First-principles data

When α-arsenic monosulfide (+3.6% shear strain between [010] and [001]) is calculated with rev-vdW-DF2, the hole effective mass (harmonic mean over directions) is 1.190 m_0, the ΔE vs. the undeformed cell is 1.437 meV atom⁻¹ and the stress in shear is 0.516 GPa.
When Pb2SSe in #11 (+2.4% uniaxial strain along [001]) is calculated with PBE, the hole effective mass (harmonic mean over directions) is 0.144 m_0, the ΔE vs. the undeformed cell is 2.519 meV atom⁻¹ and the stress along the uniaxial loading direction (positive for tension) is 1.220 GPa.
We ran PBE on Zn4Te3S in #215 (-2.4% biaxial strain in the (001) plane) and found that its hole effective mass (harmonic mean over directions) is 0.216 m_0.
We ran r²SCAN on cubic SrSnO3 in Pm-3m (at 16 GPa) (remark: doubtful) and found that its hole effective mass (harmonic mean over directions) is 0.965 m_0.